First-principles data

Task: estimate the PBEsol result for ordered Si0.5Ge0.5 (space group Cc, monoclinic).
Answer: shortest Si nearest-neighbor distance 2.354 angstrom